An O atom (bonded to 2 In and 1 Ga at 1.90 to 2.17 Å) in amorphous In-Ga-Zn oxide (In:Ga:Zn = 10:1:1) (defect-free, quenched sample 2) was studied in r2SCAN with semicore states (remark: such values missed their lab check; a learned potential made the glass), where its quadrupole coupling C_Q of ¹⁷O equals 4.44 MHz.